Computed values

Our DFT code (PBEsol) predicts that (2B + 1Si + 3H)/Si(001) in geometry 908456 has an E − E_start of 0.02 eV.

VASP (PBEsol) gives zinc-doped GaAs with a dopant concentration of 10^19.25 cm⁻³, annealed at 475 °C after growth at 875 °C, an anion share of 0.3 and a hydrogen partial pressure of 10^−1 bar (remark: in holes, at the solubility limit) a log₁₀(doping limit/cm⁻³) of 20.52.

r2SCAN+rVV10 gives the (111) surface of InBr (Cmcm) a surface energy σ of 0.21 J m⁻².

r2SCAN+rVV10 gives the (10-13) surface of Au3In2 (P-3m1) a workfunction of 4.60 eV.

Our DFT code (PBE) gives the boron-decorated Σ3(112) boundary of tantalum a γ_GB of -0.208 J m⁻², an E_seg of -0.675 eV per solute, a segregation energy E_seg of the most weakly bound solute atom of -0.675 eV and a grain-boundary expansion e_GB of 0.302 Å.

r2SCAN meta-GGA predicts that the (100) surface of Th2CN (#141) has a surface energy σ of 1.03 J m⁻².

r2SCAN meta-GGA predicts that Ba4CuTa3O12 (#8) has a net spin moment of 0.00 μB per atom.

r2SCAN meta-GGA predicts that Ho3Ir2Pt (P-3m1) has an E_form of -1.08 eV/atom.

HSE06 hybrid DFT gives ZnGeO3 (#12) an E_form of -1.56 eV/atom.

r2SCAN meta-GGA gives the (101) surface of MgWO3 (#2) a surface energy σ of 1.24 J m⁻².

r2SCAN meta-GGA gives Th4CuAl7H (#156) (spin-paired calculation) a ρ of 7.06 g/cc, a cohesive energy E_c of 4.72 eV/atom and a density of states at the Fermi level of 0.337 per eV per atom.

r2SCAN meta-GGA predicts that KCuHgS2 (#11) has a net spin moment of 0.00 μB per atom.

r2SCAN+rVV10 gives GdBrCl2 (#12) a ρ of 3.96 g/cc, a formation energy ΔE_cp relative to the most competing phases of 52 meV per atom and a cohesive energy E_c of 4.55 eV/atom.

r2SCAN meta-GGA gives LuNiGa4 (Cmcm) a net spin moment of 0.00 μB per atom.

VASP (LAK) predicts that Al3InAsSb3 on +0%-strained Ga3InSb4 (cation first) (remark: positive if it keeps its carrier in the second material) has a valence-band discontinuity ΔE_V of 0.412 eV and a conduction band edge offset of 0.225 eV.

r2SCAN meta-GGA predicts that CaMg (#221) has a ρ of 1.71 g/cc, a formation energy ΔE_cp relative to the most competing phases of 18 meV per atom, a cohesive energy E_c of 1.98 eV/atom and a density of states at the Fermi level of 0.78 per eV per atom.